## reaction Ru(EtCp)2* → Ru(EtCp)* + (EtCp)* on Al-terminated RuAl(100) precovered with 1.9 CH3CH(CH2)CH3 per nm², cell cross-section 1.61 nm^2
optB88-vdW//rev-vdW-DF2 results
remark: the same calculation in rev-vdW-DF2 missed its lab check on clean surfaces' barriers; the path may rise further; only an estimate, as no saddle converged
forward activation barrier from the adsorbed reactant: 2.54 eV
transition-state energy referenced to the vapour-phase reactant: 1.14 eV

## indium zinc oxide (amorphous, 1 In per 5 Zn), O atom (bonded to 4 Zn; 3.97 Å from the defect) at interstitial H (charge +1; as a hydroxyl; nearest metals Zn at 2.4 Å, Zn at 2.4 Å, Zn at 2.6 Å, Zn at 2.6 Å and In at 2.7 Å)
LAK on r2SCAN geometries results
remark: such values missed their lab check; a learned potential made the glass
¹⁷O C_Q: 1.44 MHz

## Si–O bond cleavage in Si(OH)3-OSi(OH)3 (a cluster model of SiO2) by H3PO4 together with H3O⁺ in aqueous solution, explicit solvation by 3 extra waters, 1 molar etchant in preassociated form, associative channel, distinct from the lowest channel identified
LC-ωPBE-D3(BJ)/SMD//B3LYP-D4 results
remark: this method missed its lab check
Gibbs energy of activation at 25 °C taken as the largest increase from the reactants or any preceding minimum: 77.3 kJ/mol

## gaseous GeH3(SiMe3), name: (trimethylsilyl)germane
binary-encounter-Bethe (BEB) theory on G0W0 levels//ωB97X-D3(BJ) results
remark: not checked against measurements
total ionisation cross section σ_ion for 10 eV electrons: 0.0598 Å²
total ionisation cross section σ_ion for 12 eV electrons: 0.681 Å²
total ionisation cross section σ_ion for 15 eV electrons: 2.90 Å²
total ionisation cross section σ_ion for 20 eV electrons: 7.55 Å²
total ionisation cross section σ_ion for 30 eV electrons: 13.7 Å²
total ionisation cross section σ_ion for 50 eV electrons: 17.8 Å²

## ordered Hf0.5Zr0.5O2 (space group Pc), H at an interstitial site paired with a W substitutional on Hf (H_i–W_Hf), N↑ − N↓ equivalent to 2 μB at q = -1 and 1 μB at q = -2, higher-lying local minimum at q = -2
HISS results
remark: such barriers missed their lab check, and real ones can be far lower
classical e⁻ capture barrier (CCD curve crossing, q_initial = -1): 0.01 eV
Marcus electron-capture barrier, q = -1: 0.02 eV

## clean (110) surface of tungsten, band of the antisymmetric W-O stretch of O bonded to Mo and two W (one mode per cell) at the reacting site after the step MoO2Cl2 → MoO2Cl* + Cl*, supercell cross-section 1.1 nm²
r2SCAN+rVV10 results
remark: the product may have lower forms
mean bond length ⟨r⟩ of the stretching bonds: 2.160 Å
longitudinal Cartesian force constant between the bonded atoms: 5.9 eV/Å²

## cubic BP (space group F-43m), Cu interstitial at the (111) coherent twin boundary, rotation twin, q = +1
HSE06 on r2SCAN geometries (VASP) results
remark: not checked against measurements; uncertain by about 0.005 eV from the potential step across the fault
minimum segregation energy over sites in the planar fault, for the side of the polar fault on which the defect has the lower energy, negative if bound to the fault: 0.040 eV
minimum segregation energy over sites near the planar fault, for the side of the polar fault on which the defect has the lower energy, negative if bound to the fault: -0.002 eV

## a single Cl adatom on bare θ-TaN(0001), ending in Ta
transition-state theory on rev-vdW-DF2 results
remark: the same calculation in r2SCAN+rVV10 missed its lab check on barriers
Γ_hop per path in the easiest direction at 25 °C: 360000 s⁻¹
Γ_hop per path in the easiest direction at 100 °C: 9.5e+06 s⁻¹
Γ_hop per path in the easiest direction at 250 °C: 4e+08 s⁻¹
Γ_hop per path in the easiest direction at 400 °C: 3.2e+09 s⁻¹

## breakup of surface-bound CH2CCHCCH into an adsorbed CH2CCHCC fragment and one hydrogen adatom on the scandium/silicon-terminated (010) face of ScSi (c the shortest axis, b the longest)
optB88-vdW//rev-vdW-DF2 results
remark: not checked against measurements
reaction energy E_rxn, non-interacting separate adsorbates: 0.40 eV

## zinc blende AlP, Al vacancy, defect charge of -3
HSE06 (partly with r2SCAN force constants) + T-matrix results
remark: not checked against measurements; the defect's scattering is probably a little low; a charged defect's resonance can depend on the cell's size; the change in the bonds probably reaches beyond the atoms calculated; a lower structure may have been missed; this charge state may not be the stable one
f_res,min from the phonon scattering phase shifts, sharp or broad resonance: 4.7 THz

## zircon-type ZrSiO4, P substitutional on Si paired with a N substitutional on O (PSi–NO), defect charge of 0
DFT-r2SCAN results
net atomic charge from Bader analysis for one O atom 4.8 Å from the center of the defect: -1.49 e

## GeO2 on Ge(001), O atom (bonded to 2 Ge at 1.74 to 1.76 Å with an angle of 128°; 4.2 Å from the defect's centre; at the interface) at a Ge dangling bond (backed by three Ge) (charge 0; spin moment 1 μB; 1.4 Å into the Ge from the interface) in a stack
HSE06 ΔSCF results
remark: atoms' shifts narrowly missed their lab check; one small model of the interface; the mean of any spin-split line
O 1s binding energy shift with respect to the same atom without the defect: 0.00 eV

## 5-layer stack of InSe in AbbA BccB AbbA BccB CaaC stacking, stacking listed bottom to top, anions in uppercase
rev-vdW-DF2 results
remark: not checked against measurements
a (fixed at the monolayer value): 4.035 Å
electrostatic potential of the top vacuum region relative to the bottom one: -12.7 mV
out-of-plane 2D polarization (positive upward): -0.112 pC/m

## hexagonal NbSi2 (space group P6222), Na substitutional on Si (NaSi), chemical-potential range limited by precipitation of the pure elements or by vacancies forming spontaneously, without other compounds as competing phases
RPBE on r2SCAN geometries results
remark: not checked against measurements
solution energy of Na under Nb-rich conditions, relative to bulk Na: 2.50 eV
solution energy of Na under Si-rich conditions, relative to bulk Na: 3.29 eV

## prereaction complex for the ligand exchange ScBr3(g) + Ga(CH3)3(g) → Sc(CH3)Br2(g) + Ga(CH3)2Br(g), singlet state
PBE0-D3(BJ)//ωB97X-D3(BJ) results
remark: not checked against measurements
H − H(separated reactants) at 298 K: -83.0 kJ/mol

## surface dissociation step HfH(NH2)* + * → Hf(NH2)* + H* on Hf/N-terminated HfN(100)
r2SCAN+rVV10//rev-vdW-DF2 results
remark: the same calculation in rev-vdW-DF2 missed its lab check
forward activation barrier from the adsorbed reactant: 1.25 eV